Calculated properties

1. Ba<sub>3</sub>Rh<sub>7</sub>B<sub>2</sub> (C2/m), neutral vacancy on the rhodium sublattice (6-fold site), 36-atom cell: rev-vdW-DF2 density of electronic states g(E) within roughly 0.4 eV on either side of the Fermi level 0.941 states/eV per atom
2. Y<sub>2</sub>Ni<sub>2</sub>Ga (Immm), platinum substituting for nickel, 1 in 12: r²SCAN density of electronic states g(E) within roughly 0.4 eV on either side of the Fermi level 0.696 states/eV per atom
3. HfZrBi (I4mm): GGA-PBEsol density of electronic states g(E) within roughly 0.4 eV on either side of the Fermi level 0.737 states/eV per atom
4. K<sub>4</sub>Au<sub>7</sub>Ge<sub>2</sub> (R-3m), gallium substituting for germanium, 1 in 4: GGA-PBEsol density of electronic states g(E) within roughly 0.4 eV on either side of the Fermi level 0.243 states/eV per atom
5. Ti3Ni (Pm-3n): r2SCAN+rVV10 density of electronic states g(E) within roughly 0.4 eV on either side of the Fermi level 1.212 states/eV per atom
6. Ti<sub>5</sub>Ir<sub>3</sub> (P4/mmm), magnesium substituting for titanium (site 3 of 3), 1 in 20: r²SCAN density of electronic states g(E) within roughly 0.4 eV on either side of the Fermi level 0.705 states/eV per atom
7. CaRh<sub>2</sub>GeP (I4mm): HSE06 density of electronic states g(E) within roughly 0.4 eV on either side of the Fermi level 0.340 states/eV per atom
8. CaY<sub>6</sub>Se<sub>8</sub> (Fm-3m): HSE06 density of electronic states g(E) within roughly 0.4 eV on either side of the Fermi level 0.223 states/eV per atom, modulus of rigidity (Hill average) 43.03 GPa, VRH Young's modulus 107.5 GPa, C11 173.2 GPa, C12 20.61 GPa, C44 28.75 GPa
9. NbRh (Pmma), silver substituting for rhodium (site 1 of 2), 1 in 12: LDA density of electronic states g(E) within roughly 0.4 eV on either side of the Fermi level 0.882 states/eV per atom
10. CuNiIrS<sub>4</sub> (Imma), neutral vacancy on the copper sublattice, 28-atom cell: SG4 density of electronic states g(E) within roughly 0.4 eV on either side of the Fermi level 0.516 states/eV per atom
11. AuInSn (F-43m), zinc substituting for indium, 1 in 8: HSE06 (remark: doubtful) density of electronic states g(E) within roughly 0.4 eV on either side of the Fermi level 0.272 states/eV per atom
12. Au<sub>5</sub>Ag<sub>6</sub>Ga (C2/m): r2SCAN+D3(BJ) density of electronic states g(E) within roughly 0.4 eV on either side of the Fermi level 0.274 states/eV per atom
13. PdNi3GeSi3 (R3), neutral Ni vacancy, 32-atom cell: GGA-PBEsol (remark: doubtful: the average over energy may be far from the value at the Fermi level itself, and can even change the other way) density of electronic states g(E) within roughly 0.4 eV on either side of the Fermi level 0.400 states/eV per atom
14. GaGeSb (P-3m1), neutral Sb-on-Ge antisite, 24-atom cell: HSE12 density of electronic states g(E) within roughly 0.4 eV on either side of the Fermi level 0.142 states/eV per atom
15. Pt<sub>4</sub>Ag (C2/m): GGA-PBEsol density of electronic states g(E) within roughly 0.4 eV on either side of the Fermi level 1.188 states/eV per atom, modulus of rigidity (Hill average) 66.42 GPa, VRH Young's modulus 182.8 GPa, polycrystalline Poisson's ratio ν (Hill average) 0.376, longitudinal wave velocity of the polycrystalline aggregate 4.161 km s⁻¹, transverse elastic wave velocity in the polycrystal 1.854 km s⁻¹
16. Nb<sub>3</sub>Ir (Pm-3n), rhenium substituting for iridium, 1 in 8: r²SCAN density of electronic states g(E) within roughly 0.4 eV on either side of the Fermi level 0.653 states/eV per atom
17. RuRhNiAl<sub>3</sub> (P4mm): r2SCAN+rVV10 density of electronic states g(E) within roughly 0.4 eV on either side of the Fermi level 0.297 states/eV per atom
18. BaNbP<sub>2</sub>O<sub>8</sub> (C2/m), neutral oxygen self-interstitial, 36-atom cell: optB88-vdW density of electronic states g(E) within roughly 0.4 eV on either side of the Fermi level 0.207 states/eV per atom
19. Sc<sub>2</sub>Rh<sub>4</sub>ZnSn (R-3m), indium substituting for zinc, 1 in 4: rev-vdW-DF2 density of electronic states g(E) within roughly 0.4 eV on either side of the Fermi level 0.440 states/eV per atom
20. TaRhCo<sub>4</sub> (F-43m): r2SCAN+rVV10 density of electronic states g(E) within roughly 0.4 eV on either side of the Fermi level 1.024 states/eV per atom, spin polarization around the Fermi energy -59.65 %, maximum local spin moment 1.858 μB
21. Zr<sub>5</sub>C<sub>4</sub>N (C2/m), silicon substituting for carbon (site 2 of 2), 1 in 12: SG4 density of electronic states g(E) within roughly 0.4 eV on either side of the Fermi level 0.210 states/eV per atom
22. SrLaCoH<sub>6</sub> (F-43m), palladium substituting for cobalt, 1 in 8: HISS density of electronic states g(E) within roughly 0.4 eV on either side of the Fermi level 0.037 states/eV per atom, spin polarization around the Fermi energy 99.37 %, net spin magnetisation per cell 13 μB, maximum local spin moment 1.671 μB
23. Ti2Ru3Ni2Al3 (P4mm), neutral Ni vacancy (next to 8 Al, 4 Ni and 2 Ru), 40-atom cell: SG4 density of electronic states g(E) within roughly 0.4 eV on either side of the Fermi level 0.451 states/eV per atom
24. Ti2RuRh (Fm-3m), neutral Ti vacancy, 32-atom cell: HSE06 (remark: doubtful) density of electronic states g(E) within roughly 0.4 eV on either side of the Fermi level 0.583 states/eV per atom